| formula | symmetry | theory | remark | result |
|---|---|---|---|---|
| Mg₄SSe₂Te | P4̄m2, tetragonal | PET-OMAD-S (machine-learned potential) | - | elastic constant C44 18.83 GPa; Poisson's ratio (Hill average) 0.368; longitudinal speed of sound in a polycrystal 4.381 km/s; transverse speed of sound in a polycrystal 2.002 km/s; elastic Debye temperature 224.5 K |
| KNa₂Au₃BiSb | R3m, rhombohedral | LDA | - | elastic constant C44 21.32 GPa; Poisson's ratio (Hill average) 0.288; longitudinal speed of sound in a polycrystal 2.625 km/s; transverse speed of sound in a polycrystal 1.433 km/s; elastic Debye temperature 163.7 K |
| Zr₂Sn₃S₁₀ | P3̄m1, trigonal | MACE-MPA-0+D3(BJ) (machine-learned potential) | - | elastic constant C44 12.85 GPa; Poisson's ratio (Hill average) 0.258 |
| In₈PAs₆Sb | R3m, rhombohedral | PET-OMat-S (machine-learned potential) | - | elastic constant C44 21.57 GPa; Poisson's ratio (Hill average) 0.279; Vickers hardness (empirical estimate) 3.687 GPa; longitudinal speed of sound in a polycrystal 3.898 km/s; transverse speed of sound in a polycrystal 2.157 km/s; elastic Debye temperature 230.1 K |
| AuRhO₂ | P6₃/mmc, hexagonal | PET-MAD-S 1.6 (machine-learned potential) | - | elastic constant C44 37.69 GPa; Poisson's ratio (Hill average) 0.360; longitudinal speed of sound in a polycrystal 4.923 km/s; transverse speed of sound in a polycrystal 2.305 km/s; elastic Debye temperature 330.9 K |
| ScNb2Mg | P4/mmm | PET-OMat-S (machine-learned potential) | - | elastic constant C44 54.90 GPa; Poisson's ratio (Hill average) 0.387 |
| Ga2Al3As4Bi | R3m | PET-OMat-S (machine-learned potential) | - | elastic constant C44 29.63 GPa; Poisson's ratio (Hill average) 0.257; longitudinal speed of sound in a polycrystal 4.519 km/s; transverse speed of sound in a polycrystal 2.585 km/s; elastic Debye temperature 290.7 K |
| SrCrGe | P4/nmm, tetragonal | SevenNet-0 (machine-learned potential) | not the ground state | elastic constant C44 16.44 GPa; Poisson's ratio (Hill average) 0.195; longitudinal speed of sound in a polycrystal 2.643 km/s; transverse speed of sound in a polycrystal 1.627 km/s; elastic Debye temperature 180.4 K |